[r2SCAN+rVV10] SnZnNa₂S₄ (Pc): volume = 24 A^3/atom
[HSE06 with independent particles] TiZr₃O₄S₄ (P4mm), wavelength: 193: optical absorption coefficient at 193 nm (HSE06 bands) = 133.56 per μm, electronic dielectric constant ε_∞ (HSE06, IPA) = 9.35
[DD-RSH-CAM with spin-orbit coupling] orthorhombic yttrium fluoride (Pnma): theoretical E_g = 13.6 eV
[r2SCAN0] K₂Hf₃O₈ (Pmmn): high-frequency dielectric constant = 2.69, lowest zone-center optical phonon frequency = 30 cm⁻¹, top of the phonon spectrum at Γ with the LO–TO correction applied = 994 cm⁻¹
[Meep, on r2SCAN+rVV10 with the gap of HSE06] Bi₈Cd₄Mg₄Li₇Na (Cm): WGP extinction ratio at 365 nm = 52.3 dB, WGP transmittance at 365 nm = 59 %
[HSE06 fit to orders, Monte Carlo] TlBiNiMnO6 (Pc), transition: Curie: Curie point from an HSE06 fit to magnetic orderings = 138 K
[a fit to the RPA's screening (on r2SCAN's bands)] Ta₄K₃RbO₁₂ (P4/mmm): inverse screening length μ = 1.39 Å⁻¹
[Boltzmann equation in PET-MAD, on a structure that the potential relaxed and DFT didn't] Na3AlAs2 (P21/c), temperature: 300: coherence fraction κ_C/κ_L at 300 K (MLIP, BTE) = 23.42 %, four-phonon scattering rate normalized to the total rate for heat-carrying phonons at 300 K (BTE with MLP force constants) = 9.5 %, MLIP-BTE mean free path Λ_50 at 50% thermal conductivity accumulation at 300 K = 12.3 nm, BTE-calculated a-axis lattice thermal conductivity κ_L at T = 300 K using a machine learning potential (MLP) = 1.13 W m-1 K-1, b-axis lattice thermal conductivity at 300 K (machine-learned interatomic potential, phonon BTE) = 1.28 W m-1 K-1, lattice thermal conductivity κ_L in the c direction at 300 K from the phonon BTE with a machine learning interatomic potential = 1.09 W m-1 K-1